| Formula | Space group | Case | Functional | Computed band gap [eV] | measured |
|---|---|---|---|---|---|
| chalcopyrite ZnSiP2 | I-42d | -0.8% biaxial strain in the (001) plane | DFT-HSE06 | 2.10 | unstrained ZnSiP2 (chalcopyrite, I-42d): band gap 2.07 eV (298 K, pseudodirect, possibly indirect) |
| CsAsO$_2$ (cesium metaarsenite) | P3$_1$21 | - | rMS-RPBEl | 2.79 | - |
| Cd$_3$Be$_2$SSe$_4$ | I$\bar{4}$m2 | - | GW (G0W0 from PBEsol) | 1.81 | - |
| CdCu7S5Se3 | P3m1 | - | DFT-PBEsol | 0.00 | - |